First-principles data

α-cristobalite SiO₂(101) surface with 4.9 single silanol groups per nm², surface O atom (bonded to Si, and to Si of the adsorbate; 0.1 Å above the adsorbate-free surface's top heavy atom) beside the adsorbed product of the step O-SiMe2(NMe2)* → O-SiHMe2* + MeN=CH2 (earlier: SiMe2(NMe2)2 binds at O-H and loses NMe2 as HNMe2), areal coverage of 0.61 per square nanometer
functional: r2SCAN ΔSCF on r2SCAN+rVV10 geometries
remark: its lab check passed, but had no case like this; the product may have lower forms
O 1s core-level binding energy (CLBE, from the surface's pre-adsorption vacuum level, aligned to one measured peak): 537.59 eV
ΔBE(O 1s) vs. the substrate peak: -0.39 eV
initial-state contribution to the O 1s core-level shift relative to the substrate peak: -0.40 eV
final-state relaxation term in BE(O 1s) − BE(substrate O 1s): 0.01 eV

HfO₂(-111) (monoclinic, clean surface), surface O atom (bonded to H and 2 Hf; donating an H bond to S; 0.1 Å above the adsorbate-free surface's top heavy atom) beside reacted EtSH (split into C2H5S (on Hf) and H (on O)), areal coverage of 0.76 per square nanometer
functional: r2SCAN ΔSCF on r2SCAN+rVV10 geometries
remark: its lab check passed, but had no case like this; other products may be lower
O 1s core-level binding energy (CLBE, from the surface's pre-adsorption vacuum level, aligned to one measured peak): 536.84 eV
ΔBE(O 1s) vs. the substrate peak: 1.35 eV
initial-state contribution to the O 1s core-level shift relative to the substrate peak: 0.38 eV
final-state relaxation term in BE(O 1s) − BE(substrate O 1s): 0.97 eV

clean (0001)-oriented α-Al₂O₃ surface, surface O atom (bonded to H and 3 Al; 0.1 Å below the adsorbate-free surface's top heavy atom) beside reacted H2S (split into SH (on Al) and H (on O)), areal coverage of 0.73 per square nanometer
functional: r2SCAN ΔSCF on r2SCAN+rVV10 geometries
remark: its lab check passed, but had no case like this; other products may be lower
O 1s core-level binding energy (CLBE, from the surface's pre-adsorption vacuum level, aligned to one measured peak): 537.83 eV
ΔBE(O 1s) vs. the substrate peak: 2.49 eV
initial-state contribution to the O 1s core-level shift relative to the substrate peak: 1.79 eV
final-state relaxation term in BE(O 1s) − BE(substrate O 1s): 0.70 eV